Calculated properties

With PBE0-D4//rev-vdW-DF2, we obtain for solid Al2(C4H10NO)2(Me)4 (C4H10NO has SMILES CNCCC[O-]) (molecular crystal, space group P21/c, 2 formula units per primitive cell) (remark: the same calculation in rev-vdW-DF2 missed its lab check on differences between like compounds; melting and decomposition are ignored; this method overstates metal-organics' vapor pressures, on average over tenfold) a log₁₀(P_sat/Pa) at 25 °C of -2.6, a log₁₀(P_sat/Pa) at 100 °C of 1.3, a log₁₀(P_sat/Pa) at 150 °C of 3.2, a log₁₀(P_sat/Pa) at 200 °C of 4.6 and an equilibrium sublimation temperature at p = 1 Torr of 393 K.